Relaxed structures from a DFT study of N on B's site at the perfect screw dislocation in BN (F-43m)

They can include metastable forms and reference structures, such as a clean host or a free molecule. Learned potentials proposed many of the starting structures, and made any amorphous part.

The defect in the dipole's cell (B287N289, charge +2, net moment 2 μB), relaxed in r2SCAN:
576
Lattice="13.5706 -12.5353 1.2763 13.1723 12.5353 -1.2763 0 0 10.2107" pbc="T T T"
N 7.883 5.985 -0.604
B 9.375 6.492 -0.478
N 9.372 8.045 -0.457
N 10.879 3.885 -0.353
N 16.785 6.03 -0.36
B 18.263 6.558 -0.436
N 15.319 3.932 -0.276
B 12.357 4.421 -0.311
B 16.787 4.471 -0.331
N 12.346 5.984 -0.335
B 13.821 6.521 -0.311
N 13.812 8.085 -0.284
B 10.852 8.573 -0.339
B 15.283 8.622 -0.279
N 13.878 1.825 -0.158
B 15.332 2.37 -0.194
N 10.842 10.134 -0.249
N 15.264 10.19 -0.199
B 12.302 10.679 -0.166
N 16.891 -0.237 0.032
B 9.52 0.205 0.005
B 25.071 0.228 0.03
B 2.733 0.287 0.026
B 13.921 0.258 -0.02
B 16.923 -1.812 0.189
N 8.155 -0.387 0.244
B 7.031 0.397 0.245
N 2.701 1.852 0.17
N 11.047 -2.397 0.251
B 4.149 2.4 0.253
N 4.155 3.95 0.342
B 19.94 -3.935 0.509
N 19.934 -2.372 0.462
B 8.079 -1.875 0.483
N 7.129 1.858 0.517
B 21.99 2.34 0.505
N 22.011 3.906 0.518
B 5.632 4.471 0.459
B 7.13 6.521 0.605
B 6.574 -3.904 0.762
N 6.574 -2.335 0.809
B 21.409 -1.925 0.751
N 20.491 1.981 0.783
B 8.653 2.333 0.798
N 8.64 3.887 0.766
B 19.006 4.492 0.816
N 10.121 5.967 0.844
N 19.011 6.038 0.793
N 5.088 -4.416 0.861
N 17.533 3.953 0.932
B 10.131 4.409 0.866
B 11.603 6.498 0.92
B 16.039 6.545 0.94
N 11.596 8.059 0.948
B 17.534 2.396 1.022
N 13.104 3.907 0.997
B 14.573 4.446 0.991
N 14.566 6.009 0.965
N 16.033 8.11 0.964
B 13.068 8.597 1.004
B 3.548 -1.806 1.082
N 21.441 -0.438 1.081
N 11.664 1.799 1.079
N 16.081 1.851 1.104
B 13.124 2.342 1.078
N 13.051 10.163 1.086
B 14.508 10.706 1.122
B 16.112 0.287 1.248
N 10.291 -0.316 1.341
N 14.673 -0.261 1.295
N 19.071 -0.283 1.317
N 25.835 -0.289 1.255
N 3.495 -0.233 1.253
B 11.726 0.229 1.263
B 22.861 0.205 1.323
B 0.539 0.258 1.298
B 4.911 0.33 1.336
B 14.709 -1.83 1.429
N 11.848 -10.739 1.481
B 13.312 -10.195 1.478
B 13.267 -3.937 1.549
N 13.253 -2.371 1.467
N 17.684 -2.345 1.55
B 10.303 -1.88 1.525
N 4.901 1.879 1.526
N 13.296 -8.63 1.557
B 14.765 -8.091 1.561
N 14.761 -6.529 1.587
B 11.8 -6.034 1.633
B 16.233 -5.996 1.611
N 11.796 -4.472 1.604
N 16.229 -4.434 1.588
B 17.701 -3.916 1.63
B 19.144 -1.866 1.594
N 20.415 0.197 1.561
N 22.775 1.767 1.614
B 10.326 -8.12 1.69
N 10.32 -6.56 1.709
N 8.836 -2.417 1.7
B 6.355 2.412 1.708
N 19.21 -6.517 1.759
B 8.829 -3.956 1.774
N 6.386 3.939 1.786
B 7.329 -5.996 1.948
N 20.701 -4.459 1.873
B 21.254 4.458 1.881
N 7.884 5.986 1.949
N 7.331 -4.441 1.955
N 19.752 3.981 2.049
B 7.885 4.433 1.955
B 22.198 -3.968 2.053
N 22.204 -2.421 2.121
B 19.757 2.455 2.097
B 9.376 6.492 2.074
B 18.263 6.56 2.119
N 9.375 8.045 2.095
B 4.335 -3.897 2.198
B 5.783 -1.798 2.244
N 9.429 1.776 2.232
N 10.879 3.885 2.2
B 12.357 4.421 2.242
B 16.788 4.471 2.221
N 12.346 5.984 2.218
N 16.785 6.031 2.193
B 13.821 6.521 2.242
B 10.855 8.573 2.214
N 4.318 -2.324 2.278
B 23.673 -1.885 2.307
N 18.289 1.87 2.288
B 10.903 2.32 2.282
N 15.319 3.932 2.277
N 13.813 8.086 2.269
B 15.283 8.623 2.274
N 10.847 10.134 2.302
N 13.877 1.825 2.395
B 15.332 2.37 2.358
N 15.264 10.191 2.354
B 12.306 10.679 2.386
N 1.296 -0.26 2.531
N 23.651 -0.32 2.507
N 5.7 -0.205 2.525
B 13.92 0.258 2.532
B 18.267 0.309 2.507
N 12.477 -0.288 2.581
N 16.86 -0.24 2.569
B 9.52 0.205 2.558
B 25.091 0.231 2.576
B 2.735 0.287 2.578
N 14.067 -10.711 2.711
B 15.522 -10.166 2.746
N 15.463 -2.349 2.75
B 12.506 -1.855 2.721
B 16.915 -1.815 2.746
N 2.703 1.852 2.722
B 11.088 -10.219 2.829
N 15.512 -8.604 2.827
N 14.011 -4.451 2.837
B 15.48 -3.917 2.83
N 11.047 -2.396 2.804
N 8.155 -0.387 2.797
B 7.031 0.398 2.797
B 4.15 2.401 2.805
N 11.071 -8.651 2.908
B 12.549 -8.115 2.865
B 16.979 -8.066 2.882
N 12.543 -6.551 2.888
N 16.981 -6.51 2.91
B 14.017 -6.015 2.863
B 11.053 -3.956 2.892
N 4.156 3.951 2.894
B 9.575 -6.031 3.032
B 18.461 -5.989 2.987
N 9.575 -4.481 3.008
N 18.46 -4.428 2.965
N 19.947 -2.349 3.011
B 8.079 -1.874 3.036
B 5.633 4.473 3.012
B 19.948 -3.92 3.068
N 7.13 1.858 3.07
B 22.011 2.358 3.055
N 22.016 3.909 3.069
N 8.084 -6.53 3.158
B 7.13 6.525 3.157
B 6.574 -3.903 3.316
B 20.425 0.43 3.28
N 20.51 1.923 3.317
N 8.64 3.888 3.319
N 19.011 6.037 3.35
N 5.088 -4.415 3.416
N 6.574 -2.335 3.362
B 21.465 -1.875 3.354
B 8.653 2.333 3.351
B 10.131 4.41 3.419
B 19.009 4.489 3.369
N 10.121 5.969 3.397
N 13.104 3.907 3.55
N 17.534 3.954 3.482
B 14.573 4.447 3.543
N 14.565 6.009 3.517
B 11.603 6.499 3.473
B 16.039 6.545 3.493
N 11.596 8.06 3.502
N 16.032 8.11 3.517
B 3.549 -1.806 3.636
N 11.664 1.799 3.632
B 13.124 2.343 3.631
B 17.537 2.4 3.566
B 13.068 8.598 3.557
N 13.052 10.164 3.639
N 21.549 -0.386 3.651
N 16.084 1.852 3.655
B 14.508 10.707 3.675
N 25.845 -0.288 3.805
N 3.495 -0.232 3.805
N 19.083 -0.191 3.796
B 11.726 0.23 3.816
B 0.545 0.258 3.85
B 16.111 0.287 3.802
N 10.291 -0.316 3.895
N 14.673 -0.261 3.85
B 22.898 0.214 3.87
B 4.911 0.33 3.889
N 11.854 -10.736 4.031
B 13.316 -10.192 4.029
N 13.253 -2.371 4.02
B 14.71 -1.829 3.983
N 13.298 -8.628 4.109
B 14.767 -8.089 4.114
N 14.763 -6.526 4.14
N 16.233 -4.427 4.14
B 13.267 -3.936 4.102
N 17.693 -2.325 4.096
B 10.303 -1.88 4.077
B 19.155 -1.786 4.114
N 4.902 1.88 4.079
B 10.328 -8.116 4.243
B 11.801 -6.032 4.186
B 16.236 -5.992 4.164
N 11.797 -4.472 4.157
B 17.708 -3.901 4.181
N 22.8 1.786 4.164
N 10.322 -6.558 4.262
N 19.211 -6.514 4.311
B 8.829 -3.955 4.327
N 8.836 -2.417 4.253
B 6.355 2.413 4.26
N 6.386 3.941 4.338
N 20.702 -4.453 4.424
B 21.255 4.448 4.433
B 7.329 -5.996 4.503
N 7.33 -4.44 4.509
B 7.884 4.434 4.507
N 7.884 5.988 4.502
B 22.203 -3.967 4.606
N 19.761 3.955 4.598
B 9.376 6.494 4.628
N 9.374 8.047 4.65
N 22.212 -2.431 4.677
B 19.753 2.418 4.652
N 16.785 6.03 4.746
B 18.264 6.558 4.672
B 4.335 -3.896 4.752
N 4.318 -2.324 4.832
B 5.782 -1.798 4.798
N 9.429 1.776 4.785
N 18.289 1.883 4.843
B 10.903 2.32 4.835
N 10.879 3.886 4.753
N 15.319 3.932 4.829
B 12.357 4.422 4.795
B 16.788 4.471 4.773
N 12.346 5.984 4.771
B 13.821 6.522 4.795
N 13.812 8.086 4.822
B 10.853 8.575 4.768
B 15.282 8.623 4.828
B 23.68 -1.885 4.861
N 13.878 1.825 4.947
B 15.333 2.37 4.91
N 10.846 10.135 4.857
N 15.263 10.191 4.908
B 12.305 10.68 4.941
B 18.312 0.34 5.009
N 1.297 -0.26 5.085
N 12.477 -0.287 5.134
N 23.678 -0.316 5.056
N 5.699 -0.205 5.078
N 16.884 -0.231 5.118
B 9.52 0.205 5.111
B 25.102 0.231 5.128
B 2.735 0.288 5.131
B 13.921 0.259 5.086
N 14.071 -10.71 5.263
B 15.523 -10.165 5.298
N 15.468 -2.344 5.301
B 12.507 -1.855 5.274
B 16.927 -1.804 5.293
N 2.703 1.853 5.275
B 11.098 -10.21 5.384
N 15.514 -8.603 5.38
B 12.552 -8.111 5.418
B 16.98 -8.065 5.434
N 12.545 -6.548 5.441
B 14.019 -6.012 5.416
N 14.014 -4.448 5.389
B 11.053 -3.956 5.445
B 15.483 -3.912 5.382
N 11.047 -2.397 5.357
N 8.155 -0.387 5.35
B 7.031 0.398 5.35
B 4.15 2.401 5.358
N 4.157 3.952 5.447
N 11.078 -8.645 5.461
N 16.982 -6.507 5.463
B 18.461 -5.985 5.538
N 18.461 -4.422 5.516
B 9.575 -6.033 5.584
N 9.575 -4.482 5.561
B 19.945 -3.909 5.614
N 19.949 -2.339 5.562
B 8.079 -1.874 5.589
N 7.129 1.858 5.622
B 22.024 2.337 5.59
N 22.012 3.896 5.62
B 5.633 4.474 5.564
N 8.084 -6.535 5.711
B 7.129 6.527 5.709
B 6.573 -3.904 5.869
N 6.574 -2.335 5.915
B 21.452 -1.883 5.885
N 20.508 1.86 5.862
B 8.653 2.333 5.903
N 8.64 3.888 5.871
B 19.011 4.478 5.919
N 10.121 5.968 5.95
N 19.013 6.03 5.9
N 5.088 -4.416 5.969
N 17.534 3.953 6.036
B 10.131 4.41 5.972
B 11.602 6.499 6.026
B 16.039 6.545 6.045
N 21.534 -0.392 6.085
B 20.405 0.402 6.107
B 17.534 2.402 6.119
N 13.104 3.907 6.102
B 14.573 4.446 6.096
N 14.565 6.009 6.07
N 11.595 8.061 6.055
N 16.032 8.11 6.07
B 13.066 8.598 6.111
B 3.548 -1.806 6.189
N 11.664 1.799 6.185
N 16.084 1.853 6.208
B 13.125 2.343 6.183
N 13.048 10.164 6.194
B 14.506 10.707 6.23
B 16.12 0.289 6.349
N 10.291 -0.317 6.447
N 14.678 -0.26 6.401
N 25.847 -0.288 6.361
N 3.494 -0.233 6.359
N 19.085 -0.207 6.397
B 11.727 0.23 6.369
B 22.894 0.208 6.383
B 0.544 0.258 6.405
B 4.91 0.33 6.442
B 14.712 -1.828 6.534
N 11.862 -10.734 6.584
B 13.319 -10.191 6.582
N 13.255 -2.37 6.572
N 17.695 -2.326 6.65
B 10.304 -1.88 6.63
N 4.901 1.879 6.632
N 13.3 -8.627 6.662
B 14.768 -8.088 6.667
N 14.764 -6.525 6.693
B 11.801 -6.033 6.738
B 16.236 -5.991 6.716
N 11.797 -4.472 6.71
N 16.233 -4.427 6.692
B 13.268 -3.936 6.654
B 17.707 -3.9 6.732
B 19.159 -1.798 6.677
N 22.799 1.776 6.707
B 10.328 -8.12 6.795
N 10.32 -6.561 6.815
N 8.836 -2.418 6.806
B 6.355 2.413 6.813
N 19.211 -6.513 6.863
B 8.829 -3.957 6.88
N 6.386 3.94 6.891
N 20.701 -4.45 6.976
B 21.255 4.44 6.983
B 7.329 -6 7.054
N 7.33 -4.443 7.061
N 19.76 3.945 7.148
B 7.884 4.434 7.059
N 7.883 5.986 7.053
B 22.196 -3.959 7.157
N 22.201 -2.415 7.228
B 19.734 2.414 7.226
B 9.375 6.494 7.179
B 18.264 6.556 7.222
N 9.371 8.047 7.2
B 4.335 -3.897 7.304
N 9.429 1.776 7.337
N 10.879 3.885 7.306
B 12.357 4.421 7.347
B 16.787 4.47 7.326
N 12.346 5.984 7.323
N 16.785 6.029 7.298
B 13.821 6.521 7.348
B 10.85 8.576 7.321
N 4.317 -2.324 7.385
B 23.668 -1.88 7.412
B 5.782 -1.798 7.35
N 18.281 1.878 7.402
B 10.903 2.32 7.387
N 15.319 3.932 7.382
N 13.812 8.085 7.374
B 15.282 8.622 7.38
N 10.837 10.137 7.412
N 13.879 1.825 7.5
B 15.333 2.37 7.462
N 15.263 10.19 7.461
B 12.297 10.68 7.495
N 1.293 -0.26 7.641
N 23.653 -0.319 7.602
N 5.699 -0.205 7.631
B 13.924 0.259 7.638
B 18.292 0.33 7.586
N 12.48 -0.288 7.687
N 16.876 -0.234 7.676
B 9.52 0.205 7.663
B 25.086 0.23 7.679
B 2.733 0.287 7.686
N 14.071 -10.71 7.817
B 12.508 -1.855 7.826
B 16.923 -1.807 7.845
N 2.702 1.852 7.828
B 11.097 -10.214 7.935
B 15.523 -10.165 7.851
N 15.513 -8.603 7.933
N 14.013 -4.449 7.942
B 15.482 -3.913 7.934
N 11.048 -2.397 7.909
N 15.467 -2.345 7.854
N 8.155 -0.387 7.902
B 7.031 0.397 7.903
B 4.149 2.4 7.911
N 11.076 -8.647 8.014
B 12.551 -8.112 7.97
B 16.98 -8.065 7.987
N 12.544 -6.549 7.994
N 16.982 -6.508 8.015
B 14.018 -6.013 7.968
B 11.053 -3.957 7.997
N 4.155 3.95 7.999
B 9.574 -6.036 8.137
B 18.46 -5.987 8.09
N 9.574 -4.484 8.113
N 18.459 -4.424 8.069
N 19.944 -2.342 8.119
B 8.079 -1.875 8.142
B 5.632 4.471 8.116
B 19.943 -3.912 8.167
N 7.129 1.858 8.175
B 22.015 2.338 8.15
N 22.01 3.895 8.173
N 8.083 -6.54 8.263
B 7.128 6.521 8.26
B 6.574 -3.905 8.42
B 21.442 -1.869 8.444
N 20.5 1.867 8.43
N 8.64 3.888 8.424
N 19.012 6.031 8.45
N 5.088 -4.417 8.52
N 6.574 -2.336 8.467
B 8.653 2.333 8.456
B 10.131 4.409 8.524
B 19.006 4.482 8.472
N 10.12 5.968 8.502
N 17.533 3.952 8.59
B 14.573 4.446 8.649
N 14.566 6.009 8.623
B 11.602 6.499 8.578
B 16.039 6.545 8.598
N 11.594 8.06 8.607
N 16.032 8.109 8.622
B 3.548 -1.806 8.741
N 21.514 -0.384 8.704
B 20.405 0.406 8.716
N 11.664 1.799 8.737
B 13.125 2.342 8.736
B 17.532 2.399 8.677
N 13.104 3.906 8.655
B 13.066 8.598 8.662
N 13.048 10.164 8.745
N 16.084 1.851 8.763
B 14.506 10.706 8.781
N 25.828 -0.289 8.917
N 3.494 -0.233 8.912
B 11.727 0.229 8.921
B 22.87 0.208 8.942
B 16.12 0.289 8.905
N 10.291 -0.317 8.999
N 14.68 -0.26 8.957
N 19.076 -0.211 8.955
B 0.535 0.257 8.96
B 4.91 0.329 8.995
N 11.856 -10.736 9.137
B 13.315 -10.193 9.135
N 13.255 -2.37 9.125
B 14.712 -1.829 9.087
N 13.298 -8.628 9.215
B 14.766 -8.089 9.219
N 14.762 -6.527 9.245
N 16.231 -4.429 9.245
B 13.267 -3.936 9.207
N 17.69 -2.331 9.204
B 10.303 -1.881 9.182
B 19.147 -1.802 9.226
N 4.901 1.879 9.184
B 10.326 -8.122 9.348
B 11.8 -6.034 9.291
B 16.235 -5.993 9.269
N 11.796 -4.473 9.262
B 17.705 -3.905 9.284
N 22.792 1.777 9.263
N 10.32 -6.562 9.367
N 19.21 -6.517 9.415
B 8.829 -3.957 9.432
N 8.836 -2.418 9.358
B 6.355 2.412 9.365
N 6.386 3.939 9.444
N 20.7 -4.46 9.528
B 21.252 4.446 9.537
B 7.329 -6.001 9.606
N 7.33 -4.443 9.613
B 7.884 4.433 9.612
B 22.195 -3.971 9.708
N 19.754 3.962 9.699
N 22.193 -2.43 9.778
B 19.732 2.42 9.786
B 4.335 -3.897 9.856
N 4.318 -2.324 9.936
B 5.783 -1.798 9.902
N 9.429 1.776 9.89
B 10.903 2.32 9.94
B 23.659 -1.884 9.971
N 18.284 1.872 9.959
B 18.318 0.328 10.135
N 1.292 -0.261 10.191
N 12.478 -0.288 10.238
N 23.615 -0.321 10.177
N 5.699 -0.205 10.183
N 14.066 -10.712 10.371
B 15.521 -10.167 10.404
N 15.467 -2.346 10.408
B 12.507 -1.855 10.378
B 11.088 -10.215 10.488
N 15.511 -8.605 10.485
B 12.549 -8.114 10.523
B 16.978 -8.068 10.539
N 12.544 -6.55 10.546
B 14.017 -6.015 10.521
N 14.012 -4.45 10.494
B 11.053 -3.957 10.55
B 15.481 -3.916 10.487
N 11.074 -8.648 10.567
N 16.98 -6.512 10.568
B 18.458 -5.993 10.643
N 18.456 -4.434 10.623
B 9.574 -6.034 10.689
N 9.574 -4.483 10.666
N 8.083 -6.537 10.815
